Computed values

Within DFT (PBEsol), HfMoFe2Sb2 [R3m] is found to have a mean electron effective mass of 0.42 m_e. Within DFT (PBEsol), YAl3P3N [Cm] is found to have a formation energy of -0.87 eV/atom. Within DFT (r2SCAN), a neutral P-on-B antisite (next to 2 N) in B3NP2 [Imm2] (30-atom supercell) (remark: doubtful: the result may have an error that comes from the set-up or the analysis) is found to have a mean outward shift of the defect site's first shell of neighbours of 0.416 Å. The neutral N vacancy in Ti3CN2 [P-3m1] (24-atom supercell) was studied in DFT (r2SCAN), where its mean outward shift of the defect site's first shell of neighbours equals 0.063 Å and its largest shift of a host atom equals 0.068 Å. the (110) cubic mercury(II) telluride surface [F-43m] (film thickness 4.7 Å) was studied in DFT (PBE), where its ionization energy equals 5.09 eV. Experiment gives HgTe (F-43m) an ionisation energy of 5.5 eV (photoelectric threshold). Within DFT (PBE), the (100) SnBi surface [I-4m2] (film thickness 18.6 Å) is found to have a work function of 3.98 eV. Ba2SrTiMoO8 [R3m] was studied in DFT (PBEsol), where its volume equals 16.1 Å³/atom. the (001) iron monosulfide surface [Pnma] (film thickness 11.1 Å) was studied in WC (remark: doubtful), where its work function equals 5.07 eV. Within DFT (LDA), the (110) MnZn surface [Pm-3m] (film thickness 4.2 Å) is found to have a calculated band gap of 0.00 eV. A S dopant on a Te site (next to 2 Bi and 1 Sb) in Sc2BiSbSe4Te2 [P1] (1 in every 6 substituted) was studied in MACE-MPA-0+D3(BJ) (machine-learned potential), where its substitution energy equals -0.35 eV. Within PET-OMAD-S (machine-learned potential), HfTa2C3 [Immm] is found to have a lowest optical phonon at the zone centre (negative if imaginary) of 119.9 cm⁻¹. A neutral Ge vacancy in SnGeO4 [P2/c] (24-atom cell) was studied in DFT (r2SCAN), where its mean outward shift of the defect site's first shell of neighbours equals 0.135 Å and its largest shift of a host atom equals 0.258 Å.